Computed values

Formula; Case; Functional; Remark; Result
a free-standing (101) film of 8 cation layers cut from polar orthorhombic (Pca21) ZrO2; polar axis c, at +3% biaxial strain, bare; one-shot HSE06 on r²SCAN+rVV10 orbitals and geometries; not checked against measurements; energy of the equally strained crystal that it was cut from relative to the bulk monoclinic (P21/c) phase without strain 126.4 meV per cation
the gas-phase protolysis In(CH3)3 + HCl → In(CH3)2Cl + CH4; -; PW6B95-D3(BJ)//ωB97X-D3(BJ); -; reaction enthalpy at 298 K -169.6 kJ/mol
gaseous HfCl(NH2)3; name: triamidochlorohafnium; binary-encounter-Bethe (BEB) theory on Hartree-Fock orbitals with an ωB97M-V threshold; "not checked against measurements; Hartree-Fock's electronic state may differ from DFT's"; "electron-impact ionization rate coefficient (Maxwellian electrons, kT = 2 eV) 3.5e-16 m³/s; electron-impact ionization rate coefficient (Maxwellian electrons, kT = 3 eV) 3e-15 m³/s; electron-impact ionization rate coefficient (Maxwellian electrons, kT = 5 eV) 2e-14 m³/s; electron-impact ionization rate coefficient (Maxwellian electrons, kT = 10 eV) 1e-13 m³/s"
gaseous SiH(NH2)3; name: triaminosilane; ωB97M-V without VV10//ωB97X-D3(BJ); -; dipole moment 1.04 D